Formula & Symmetry & System & Functional & Site-averaged isomer shift δ$_{IS}$ (CaSnO$_3$ or SnO$_2$ reference) [mm/s] \\
\hline
monoclinic Na$_8$EuSn$_6$ & P2$_1$/m & 119Sn nuclear gamma resonance (NGR) spectrum & DFT-r2SCAN & 2.11 \\
tetragonal SrAgSn$_3$ & I4mm & 119Sn nuclear gamma resonance (NGR) spectrum & DFT-r2SCAN & 2.29 \\
monoclinic Sc$_2$Ta$_4$Sn$_3$C$_3$ & C2/c & 119Sn nuclear gamma resonance (NGR) spectrum & DFT-r2SCAN & 1.98 \\
SrAg2Sn2 & P4/nmm & 119Sn Mössbauer spectrum & DFT-r2SCAN & 2.07 \\
tetragonal Sc$_2$InSn$_3$ & I4$_1$/amd & 119Sn nuclear gamma resonance (NGR) spectrum & DFT-r2SCAN & 2.12 \\
Mg4PdSn3 & P4/mmm & 119Sn Mössbauer spectrum & DFT-r2SCAN & 2.44 \\
orthorhombic Sr$_3$Ag$_2$Sn$_2$ & Pbcm & 119Sn nuclear gamma resonance (NGR) spectrum & DFT-r2SCAN & 1.81 \\
orthorhombic Y$_3$Au$_4$Sn$_4$ & Immm & 119Sn nuclear gamma resonance (NGR) spectrum & DFT-r2SCAN & 1.67 \\